Within DFT-r2SCAN, a Ga atom (bonded to 4 O; to 5 O without the defect; 2.44 Å from the defect) at an O vacancy holding one H (charge +1; as H on metal; the missing O was bonded to 3 Ga and 1 Zn; nearest metals Ga at 2.1 Å, Zn at 2.2 Å, Ga at 2.4 Å, Ga at 2.5 Å and Ga at 3.1 Å) in a-InGaZnO4 at a low density of 5.53 g/cm³ (remark: such values missed their lab check; a learned potential made the glass; the structure isn't a minimum in HSE06) is found to have a quadrupole interaction constant C_Q of the ⁷¹Ga nucleus of -16.1 MHz and a quadrupole asymmetry parameter η of 0.77.

The reaction RuO4 → RuO3* + O* at a full inhibitor layer of butylphosphonic acid (bound by BuPO3H2 → PC4H10O3* + ½ H2; 5.7 per nm²), less one molecule per cell, on bare Ru(0001) slab (1.57 nm² slab cell, gas phase at 10 Pa) was studied in transition-state theory on rev-vdW-DF2//r2SCAN+rVV10 (remark: not checked against measurements; from a constrained structure, not a true saddle; other bonds change too; the rate leaves out the wait in a deeper state, so may be far too fast; the reference layer relaxed to a lower form; the top may be a constrained point on the way into the layer; with estimated vibrations), where its log kb (base 10, backward reaction, s⁻¹) at 250 °C equals -14.4 and its log10 of the reactive uptake coefficient at 250 °C equals 0.0.

Within PBEsol ΔSCF on r2SCAN+rVV10 geometries, an O atom (in C2H7O3Si; bonded to C and Si; one of 2 alike) of the adsorbed product of the step O-Si(nPr)(OMe)2* + H2O → O-Si(OH)(OMe)2* + C3H8 (earlier: Si(nPr)(OMe)3 binds at O-H and loses OMe as MeOH) on α-cristobalite SiO2(101) with 4.9 single silanols per nm² (coverage 0.61 per nm²) (remark: not checked against measurements; the product may have lower forms) is found to have a core-level O 1s binding-energy shift (relative to O bonded to C and Si in gaseous Si(nPr)(OMe)3) of 0.35 eV.

Within transition-state theory on rev-vdW-DF2//r2SCAN+rVV10, the reaction [C4H10N]H* + RuO4 → [C4H10N]ORuO2(OH)* at a full inhibitor layer of butylamine (bound by BuNH2 → C4H11N*; 1.7 per nm²) on amorphous Si3N4 with 4.3 NH2 and 4.3 NH per nm² (1.16 nm² cell, gas at 10 Pa) (remark: not checked against measurements; its edge-sharing tetrahedra may be unusually reactive; its electronic state is in doubt; one patch of a glass that a learned potential made; the slab has a lower form; with estimated vibrations) is found to have a log kb (base 10, backward reaction, s⁻¹) at 250 °C of -3.1 and a log10 of the reactive uptake coefficient at 250 °C of -2.5.

Within PBEsol on r2SCAN+rVV10 geometries, a w-Al0.67Sc0.33N(0001) capacitor (Pt(111) electrodes, shorted, V = 0) (8 cation planes thick, ordered alloy with zigzag chains of the rarer cation, fcc Pt strained to fit the film, abrupt single-domain model, with 2/3 N added for each outermost cation at its top interface, polarized away from the top interface) (remark: not checked against measurements; an electrode reconstructed) is found to have an out-of-plane electric field E_film (negative if opposed to the polarization P) of -1.0 MV/cm.

a free-standing (001) slab of nonpolar orthorhombic (Pbcn) HfO2 with 5 cation layers (indices in the a, b, c = 4.9, 5.7, 5.2 Å setting, adsorbate-free) was studied in r2SCAN+rVV10 (remark: not checked against measurements; the k-mesh can miss a band edge), where its average bulk-based EA of the two surfaces equals 2.29 eV.

Carbon at an interstitial site (C(i)) in Si (charge +1, spin 1/2, about C2v symmetry, nucleus: Si with 4 Si at 2.34 to 2.36 Å, 5.32 Å from the atom with the most spin, mean of 4 alike) was studied in r2SCAN on HSE06 geometries (remark: the isotropic part lacks core polarization), where its isotropic hyperfine interaction with the ²⁹Si nucleus equals -8.58 MHz and its A_dip(²⁹Si) (A∥ = A_iso + 2A_dip) equals -1.43 MHz.

Within HSE06 on r2SCAN geometries, an O atom (bonded to 3 In and 1 Zn; 3.20 Å from the defect) at interstitial H (charge +1; as a hydroxyl; nearest metals In at 2.3 Å, Zn at 2.5 Å, In at 2.6 Å, In at 2.6 Å and In at 2.9 Å) in amorphous indium zinc oxide with an atomic In:Zn ratio of 1:1 (remark: such values missed their lab check; a learned potential made the glass) is found to have a NQCC C_Q for ¹⁷O of 2.64 MHz.